Computed values

amorphous SiO2 after drying, with 1.4 free OH/nm² and exposed, strained Si centers, surface O atom (bonded to Si, and to Si of the adsorbate; 0.4 Å below the adsorbate-free surface's top heavy atom) beside reacted SiH4 (split into SiH3 (on O) and H (on Si)), coverage 0.69 × 10¹⁴ cm⁻² by PBEsol ΔSCF on r2SCAN+rVV10 geometries (remark: its lab check passed, but had no case like this; one small patch, and a learned potential made the glass; the surface is metastable, as it has a lower form; other products may be lower) → O 1s core-level binding energy (CLBE, from the surface's pre-adsorption vacuum level, aligned to one measured peak) 538.27 eV, ΔBE(O 1s) vs. the substrate peak 0.10 eV